Computed values

amorphous SiO2 surface bearing 4.1 OH groups per nm², AlCl3 adsorbed on a full inhibitor layer of (dimethylamino)trimethylsilane (bound by SiMe3(NMe2) + H* → SiC3H9* + C2H7N; 2.8 per nm²), 1.45 nm² cell by ωB97M-V//r²SCAN+rVV10 (remark: not checked against measurements; one patch of a glass that a learned potential made; the slab has a lower form) -> non-dissociative adsorption energy (negative if bound) -0.87 eV